Within DFT-r2SCAN, trigonal Mg2TiO3(11-22) in P31m is found to have a surface energy of 1.02 J m⁻².

trigonal AuSi2P3(10-10) in P3m1 was studied in DFT-r2SCAN (remark: perhaps lowered by a distortion), where its surface energy equals 0.55 J m⁻².

The (120) surface of Ca3(AsO4)2 in P21/c was studied in DFT-r2SCAN (remark: perhaps lowered by a distortion), where its surface energy equals 0.69 J m⁻².

cubic MnSc2S4(100) in Fd-3m was studied in DFT-r2SCAN, where its surface energy equals 0.66 J m⁻².

The (110) surface of Li3PSe4 in Pmn21 was studied in r²SCAN+rVV10, where its surface energy equals 0.30 J m⁻².

Within DFT-r2SCAN, rhombohedral Y3MnNi8(10-14) in R3m is found to have a surface energy of 1.74 J m⁻².

tetragonal ZnGaAlSiN4(110) in I-4 was studied in DFT-r2SCAN, where its surface energy equals 2.30 J m⁻².

orthorhombic Pa2Si2O9(001) in Pmmn was studied in DFT-r2SCAN, where its surface energy equals 0.75 J m⁻².